revPBE predicts that a neutral Zr vacancy in HfZrMo4 (space group F-43m) (24-atom cell, from the pure elements) (remark: doubtful: it includes the strain energy of another functional's geometry) has a formation energy of 5.18 eV.

PBEsol gives a neutral Zn-on-Mg antisite (site 1 of 2) in MgCdZnO3 (space group P3m1) (36-atom cell, from the pure elements) a formation energy of 2.39 eV.

r²SCAN+D3(BJ) predicts that a neutral Ge-on-Cd antisite in tetragonal copper cadmium germanium selenide (32-site supercell, all Δμ = 0 relative to the elemental phases) (remark: doubtful: it includes the strain energy of another functional's geometry) has a formation energy of 1.89 eV.

PW91 gives a neutral native C interstitial in titanium tungsten aluminum carbide (TiWAlC) (space group P-3m1, no. 164) (32-site supercell, all Δμ = 0 relative to the elemental phases) (remark: doubtful: it includes the strain energy of another functional's geometry) a formation energy of 1.40 eV.

PBEsol gives a neutral Pt vacancy in antifluorite K2PtCl6 (space group Fm-3m) (36-atom cell, from the pure elements) a formation energy of 7.10 eV.

LDA predicts that a neutral vacancy on the Li sublattice in alpha-lithium gallate (28-site supercell, all Δμ = 0 relative to the elemental phases) has a formation energy of 5.22 eV.

PBE predicts that a neutral vacancy on the C sublattice (next to 3 Si and 1 V) in VSiC2 (space group P63mc, no. 186) (32-site supercell, all Δμ = 0 relative to the elemental phases) (remark: doubtful: it includes the strain energy of another functional's geometry) has a formation energy of 1.85 eV.

r2SCAN gives a neutral vacancy on the Si sublattice (site 1 of 5) in Sn4Ge3Si5 (space group Cm, no. 8) (36-site supercell, all Δμ = 0 relative to the elemental phases) (remark: doubtful: it includes the strain energy of another functional's geometry) a formation energy of 1.61 eV.

LDA gives a neutral As-on-Al antisite in AlBAs2 (space group R3m, no. 160) (28-site supercell, all Δμ = 0 relative to the elemental phases) a formation energy of 2.07 eV.

MACE-MPA-0 (machine-learned potential) gives a neutral O vacancy (6-fold site) in Sr2HfRuO6 (space group I4/m) (30-atom cell, from the pure elements) a formation energy of 4.61 eV.

PBEsol gives a neutral vacancy on the Li sublattice in ferroelectric lithium niobate (space group R3c, no. 161) (40-site supercell, all Δμ = 0 relative to the elemental phases) (remark: doubtful: it includes the strain energy of another functional's geometry) a formation energy of 5.14 eV.

PBE predicts that a neutral Ge vacancy (next to 6 Fe and 3 Sc) in ScFeGe (space group P31m) (27-atom cell, from the pure elements) has a formation energy of 2.29 eV.